Within DFT (r2SCAN), intermetallic Y6Co2Zn (Immm) (remark: the magnetic order is undecided) is found to have a net moment of 0.00 μB/atom.
Within RPBE, the (110) surface of Ni5Cu2Zn6 (I-43m) (remark: relaxed again to a volume 8% larger than its try's) is found to have an adsorption energy of H by RPBE of -0.39 eV, an adsorption energy of OH by RPBE of -0.18 eV and an adsorption energy of H less that of OH by RPBE of -0.21 eV.
Cd2ZnBeTe4 (I-4) was studied in DFT (r2SCAN), where its volume equals 29.9 Å³/atom.
copper molybdenum oxide (CuMo2O6) (P-1) was studied in r2SCAN+U (remark: the magnetic order is undecided), where its net moment equals 0.03 μB/atom.
Within r2SCANh, W7YCa23AtO48 (P-1) is found to have a density of 5.25 g/cm³ and an energy above competing phases of 17 meV/atom.
cobalt tantalum telluride (CoTa2Te6) (C2/m) was studied in r2SCAN+rVV10, where its energy of formation equals -0.25 eV/atom.
the (111) intermetallic La2Pd6Cu surface (Fm-3m) was studied in RPBE (remark: on (111), nearest to La and Pd), where its energy of CO2's fragments side by side in RPBE equals -0.07 eV.
CH (P-3m1) was studied in r2SCAN+rVV10, where its calculated band gap equals 3.83 eV.
intermetallic CoRuAl2 (P4/mmm) was studied in DFT (r2SCAN), where its net moment equals 0.00 μB/atom.
Within DFT (r2SCAN), Zn8RbCsSb2Te6O32 (P-1) is found to have a density of 5.56 g/cm³ and a cohesive energy of 3.83 eV/atom.
magnesium gallium tin nitride (MgGa2SnN4) (P-42_1c) was studied in hybrid DFT (HSE06), where its calculated least direct gap equals 2.17 eV.
Within DFT (r2SCAN), manganese iron silicide (MnFe3Si4) (Im-3m) is found to have a bulk modulus of 269 GPa.
MgCu2GeSe4 (I-4) (carriers: holes) was studied in hybrid DFT (HSE06), where its hole mass in HSE06, in the lightest direction equals 0.79 mₑ, its hole mass in HSE06, in the heaviest direction equals 0.90 mₑ, its assured density-of-states mass of the holes in HSE06 equals 1.00 mₑ, its complexity factor of the holes in HSE06 equals 1.2, its assured complexity factor of the holes in HSE06 equals 1.2 and its least vertical distance from the holes' band to the next, near its edge, in HSE06 equals 0.02 eV.
Sn4TiGe3O12 (R-3) was studied in DD-RSH-CAM with spin-orbit coupling, where its calculated band gap equals 3.45 eV.
The (11-2) surface of PdHf7O16 (C2/c) was studied in DFT (r2SCAN), where its surface energy equals 1.48 J/m2.
Within DFT (r2SCAN), the N_i defect in yttrium magnesium silicide (Y4Mg3Si2) (Amm2) is found to have a binding energy of one added N atom of 3.43 eV, a volume that one added N atom takes up of -1.7 Å³ and a change of the cell's net moment with one N atom added of 0.26 μB.